| Compound | Case | Functional | Remark | Result |
|---|---|---|---|---|
| AlMe3 adsorbed on fluorinated wurtzite ZnO(0001), with 5.6 bridging F per nm² | coverage 0.92 per nm², intact | r²SCAN+rVV10 | not checked against measurements; the slab has an unscreened polarization field; at best metastable, as a reacted form is lower in r2SCAN+rVV10; a bond of the surface opens | adsorption energy relative to ½ Al2Me6 -1.47 eV |
| H* on Cu(110) | hydrogen coverage of 1.8 nm⁻², most stable position | BEEF-vdW on rescaled rev-vdW-DF2 geometries | the same calculation in rev-vdW-DF2 missed its lab check on pure metals | adsorption energy of H relative to ½ H$_2$(g) (negative = exothermic) 0.11 eV |
| AlMe2Cl adsorbed on bare β-Si3N4(0001) | coverage 0.67 per nm², intact | ωB97M-V//r²SCAN+rVV10 | not checked against measurements; the surface is metastable, as it has a lower form; at best metastable, as a reacted form is lower in r2SCAN+rVV10 | energy of adsorption from one-half of an isolated [(CH3)2AlCl]2 molecule -3.54 eV |
| one molecule of CH$_4$ on a freestanding graphene monolayer missing two fused six-membered rings (10 atoms), with one hydrogen atom on each of the 8 pore-edge atoms | - | rev-vdW-DF2 on r²SCAN+rVV10 geometries | r2SCAN+rVV10 missed its lab check on the few such cases measured | energy of physisorption (negative if energetically favourable) -0.132 eV |